Computed values

compound  space group  method  bulk modulus [GPa]
CuBe3AlO5  P63mc  DFT-r2SCAN  209